DFT results

* Cu in Fm3̄m, freestanding (110) thin film (t = 0.51 nm), 4 atomic layers, 300 K, current along [1-10]: RPBE on rescaled r²SCAN geometries (remark: not checked against measurements) ballistic conductance per unit width 8.59 G₀/nm, specific ballistic conductance Gb/A 1.28 ×10¹⁵ S/m², ballistic conductance per area normalized to the bulk value 1.15, conductivity relative to bulk at the same constant relaxation time 1.13
* body-centered cubic V: TASK (remark: not checked against measurements) G/A (ballistic) across (001) 2.16 ×10¹⁵ S/m², G/A (ballistic) across (110) 2.07 ×10¹⁵ S/m², G/A (ballistic) across (111) 2.07 ×10¹⁵ S/m², average Sharvin conductance per unit area over all plane orientations 2.10 ×10¹⁵ S/m²
* α-quartz SiO₂, N_{O}-C_{Si} pair, charge 0, C1 symmetry, local vibrational mode: the highest of 4, in a phonon gap: RPBE at r²SCAN's lattice (remark: its lab check passed, but had no case like this) harmonic frequency ω 934 1/cm
* a-HfO₂ with an OH site density of 6.7 sites/nm², bis(cyclopentadienyl)dimethylhafnium adsorbed on a full inhibitor layer of trimethoxy(propyl)silane (bound by Si(nPr)(OMe)3 + H* → SiC5H13O2* + CH4O; 2.5 per nm²), less one molecule per cell,, 1.19 nm² cell: optB88-vdW//r²SCAN+rVV10 (remark: not checked against measurements; one patch of a glass that a learned potential made) molecular adsorption energy (negative if bound) -1.27 eV
* gas-phase ion-pair formation e⁻ + SiMe3(NMe2) → SiMe3⁺ + NMe2⁻ + e⁻: ωB97M-V//ωB97X-D3(BJ) (remark: not checked against measurements) 0 K thermochemical limit for the reaction 9.71 eV
* 2L ZrSe₂ with antiparallel AbC-AcB stacking order, under a vertical pressure of 8 GPa, sites lettered from the bottom, anions in capitals: optB86b-vdW (remark: not checked against measurements) out-of-plane potential difference (top minus bottom, in vacuum) 85.1 mV, in-plane rigid-layer mode frequency 28.6 1/cm, interlayer breathing frequency ωLB in the rigid-layer model 66.5 1/cm, ΔV (electrostatic potential averaged over atomic sites, top layer − bottom layer) 62.7 mV
* the reaction H2* + Cl* → HCl* + H* on Ru/Si-terminated CsCl-type RuSi(110): optB88-vdW//rev-vdW-DF2 (remark: the same calculation in rev-vdW-DF2 missed its lab check) ΔE‡ from the separately adsorbed reactants 0.74 eV
* CCHCHCHC* → CHCHCHC* + C* on N/Ru(0001) (N precoverage = 3.9 nm⁻²), 1.02 nm² cell: harmonic transition-state theory on optB88-vdW//rev-vdW-DF2 (remark: the same calculation in rev-vdW-DF2 missed its lab check on clean surfaces' barriers; the layer rearranges into a higher form than its reference, and a lower one may exist; the search may have missed a lower arrangement of the layer) log10(kf/s⁻¹) at 200 °C -6.0, log10(kf/s⁻¹) at 300 °C -2.6, log10(kf/s⁻¹) at 400 °C -0.3, log10 of the reverse rate coefficient in s⁻¹ per surface site at 300 °C, for unit coverages of the reacting species 7.4
* P atom occupying the B lattice site of a freestanding h-BN single layer: rev-vdW-DF2 (remark: depends on the cell's size; a lower bound, as the guest's own compounds aren't counted; not checked against measurements) formation energy for q = 0, B-rich, with μ_P set by black P 2.95 eV, formation energy for q = 0, N-rich, with μ_P set by black P 0.40 eV
* bare RuAl(110) surface, Ti atom (bonded to 4 F, and to Ru of the surface) of intact adsorbed TiF4, coverage 1.00 per nm²: r²SCAN+rVV10 shortest Ti–F bond length 1.77 angstrom, longest Ti–F bond length 2.02 angstrom, Ti–Ru bond length to the surface 2.36 angstrom, vertical position with respect to the top non-H surface atom prior to adsorption 2.1 angstrom
* substitutional Cl at the O site in a-InGaZnO with In:Ga:Zn = 3:2:1, Fermi level at the conduction band minimum, against ½Cl2 and ½O2: HISS (remark: a learned potential made the glass; not checked against measurements; some of its traps are shallow in r2SCAN, and may ionise in a larger cell) formation energy spread (1σ) over sites at charge -1 0.75 eV
* fivefold site on the (011̄2) surface of GaF₃, ligand transfer F* + AlCl(CH3)2 → Cl* + AlF(CH3)2, which hands Cl to a top Ga atom (originally bonded to 5 F), 2.01 nm² cell: HSE06-D3(BJ)//r²SCAN+rVV10 (remark: not checked against measurements; the ligand ends on another atom) ΔE (separated reactants → separated products) -0.46 eV
* gas-phase EI fragmentation pathway SnH₃(SH) + e⁻ → SnH₂(SH) + H⁺ + 2e⁻: r²SCAN-D4//ωB97X-D3(BJ) (remark: not checked against measurements) 0 K thermochemical limit for the reaction 16.56 eV
* the aqueous equilibrium [Ru(C3H4N2)(H2O)5]²⁺ ⇌ [Ru(C3H4N2)(OH)(H2O)4]⁺ + H⁺, ligand, in any protonation state: imidazole: DLPNO-CCSD(T)/CBS//B3LYP-D4 plus ωB97M-V/SMD solvation with no outer waters and a literature proton hydration energy (remark: the same calculation in ωB97M-V/SMD missed its lab check; the method's mean absolute error on like measurements is 4.4 log units) pKa value at 25 °C 10.5
* gas-phase reaction Ti(NMe2)3(OSiMe3) → Ti(NMe2)3 + OSiMe3: a collision-limit estimate on r²SCAN-D4//PBE0-D3(BJ) (remark: not checked against measurements) log10 of the upper limit to the high-pressure-limit rate constant (s⁻¹) at 200 °C -37.4, log10 of the upper limit to the high-pressure-limit rate constant (s⁻¹) at 300 °C -27.4, log10 of the upper limit to the high-pressure-limit rate constant (s⁻¹) at 400 °C -20.4
* gaseous SiMe3(vinyl), name: vinyltrimethylsilane: ωB97M-V without VV10//ωB97X-D3(BJ) (remark: not checked against measurements) isotropic static electronic polarizability 13.4 Å³